crystal	symmetry	case	theory	remark	result
glassy Hf₂Si₂O₅N₂	-	reaction Hf-N + NH3 → Hf-NH2 + H-N of one molecule with one Hf-N bond, at one 2.33 Å bond picked as typical, with the attacked Hf bonded to 6 O and 1 N, and the leaving N to 1 Si and 3 Hf at angles of 90°, 101° and 114° to the bond	r2SCAN+rVV10	a learned potential made the glass; other bonds change too; includes a lasting rearrangement of the glass	ZPVE contribution to the reactant-complex energy (w.r.t. the infinitely separated molecule and glass) 0.15 eV; change in zero-point energy from the isolated gas molecule and empty glass to the transition state 0.02 eV; ZPE-corrected minus uncorrected reaction energy (both measured from the free gas and the empty glass) 0.12 eV
non-crystalline TiO₂ with 4.1 surface OH groups per square nanometer	-	reaction O-H* + HfCp2Cl2 → O-Hf(C5H5)Cl2* + CpH (with further changes of bonds; HfCp2Cl2 = dichlorobis(cyclopentadienyl)hafnium), 1.46 nm² cell	optB88-vdW//r2SCAN+rVV10	not checked against measurements; one patch of a glass that a learned potential made	energy change of reaction from isolated reactants to adsorbed products -1.20 eV
gas-phase EI fragmentation pathway ReO₂(OH) + e⁻ → ReO(OH) + O⁺ + 2e⁻	-	-	ωB97M-V//ωB97X-D3(BJ)	not checked against measurements	0 K thermochemical threshold energy 20.53 eV
Al₃Y	P6₃/mmc, No. 194	Va_Al center	RPBE + dilute-defect thermodynamics	not checked against measurements	low-temperature effective formation energy at exact stoichiometry 1.46 eV
c-Si	-	Liᵢ center, in its lowest form at each charge	DFT-HSE06	-	shift of the defect formation energy on -1.5% hydrostatic volume change, q = +1, Fermi level pinned at the valence band maximum 58 meV; shift of the defect formation energy on +1.5% hydrostatic volume change, q = +1, Fermi level pinned at the valence band maximum -56 meV; formation enthalpy change of the defect in charge state +1 with -2% equibiaxial strain in the (001) plane, Fermi energy at the valence-band edge 196 meV; formation enthalpy change of the defect in charge state +1 with +2% equibiaxial strain in the (001) plane, Fermi energy at the valence-band edge 79 meV; formation energy relative to the unstrained crystal at -1% strain under [110] uniaxial stress, charge +1, Fermi energy at the valence band edge 96 meV; formation energy relative to the unstrained crystal at +1% strain under [110] uniaxial stress, charge +1, Fermi energy at the valence band edge 18 meV
neutral Be atom interacting with a neutral Tl atom in vacuum	-	lowest electronic state found, spin-unrestricted	scalar-relativistic r2SCAN	-	number of unpaired electrons (nα − nβ) at r = 0.15 Å 1; number of unpaired electrons (nα − nβ) at r = 0.2 Å 1; number of unpaired electrons (nα − nβ) at r = 0.25 Å 1; number of unpaired electrons (nα − nβ) at r = 0.3 Å 1; number of unpaired electrons (nα − nβ) at r = 0.35 Å 1; number of unpaired electrons (nα − nβ) at r = 0.4 Å 1
non-crystalline InGaZnO₄	-	O atom (bonded to 1 In and 2 Zn at 1.87 to 2.04 Å), defect-free, quenched sample 7	LAK on r2SCAN geometries	such values missed their lab check; a learned potential made the glass; the sign means little, as η is near 1	nuclear quadrupole coupling constant C_Q of ¹⁷O -2.91 MHz
free-standing α-Al₂O₃ in the corundum structure (R-3c, (10-10) slab, thickness = 12 cation layers)	-	indexed on a 4.8 × 4.8 × 13.0 Å cell, with 2 H2O taken up on each face per 62 Å² cell	r2SCAN+rVV10	not checked against measurements; sensitive to the arrangement of H	magnitude of the vacuum-level offset between the two faces 0.00 eV
hydroxylated bixbyite In2O3(111), with 3.4 bridging OH per nm²	-	S atom (in C2H5S; bonded to C, and to 2 In of the surface) of the adsorbed product of the step OH* + EtSH → SEt* + H2O, coverage 0.56 per nm²	PBEsol ΔSCF on r2SCAN+rVV10 geometries	not checked against measurements; the product may have lower forms	S 2p3/2 binding energy shift vs. S bound to H and C in gaseous EtSH -2.96 eV
adsorbed N(CH₃)₂ on Si-terminated PtSi(011), with lattice axes ordered b < a < c	-	1.58 nm² cell	rev-vdW-DF2	not checked against measurements; the surface itself rearranges; a forced packing, past saturation	mean formation energy per adsorbate at 6.3 per nm², referenced to CH₄(g), NH₃(g) and H₂(g) 1.32 eV; mean formation energy per adsorbate at 7.6 per nm², referenced to CH₄(g), NH₃(g) and H₂(g) 2.10 eV
β-Si3N4(0001) with 6.0 NH2 and 6.0 NH per nm²	-	band of the rock of NH2 bonded to Si (2 modes per cell) at the reacting site before the step N-H* + SiMe3Cl → N-SiMe2Cl* + CH4, 1.5 nm² cell	DFT-PBEsol	not checked against measurements; less sure, as it couples to atoms that were held; rough, from few k-points	sum of the two in-plane components of the infrared intensity per cell 210 km/mol
gas-phase reaction Mo(nPr)F5 → MoF5 + nPr	-	-	a collision-limit estimate on PBE0-D3(BJ)	not checked against measurements	log10 of the upper limit to the high-pressure-limit rate constant (s⁻¹) at 200 °C 9.1; log10 of the upper limit to the high-pressure-limit rate constant (s⁻¹) at 300 °C 11.1; log10 of the upper limit to the high-pressure-limit rate constant (s⁻¹) at 400 °C 12.5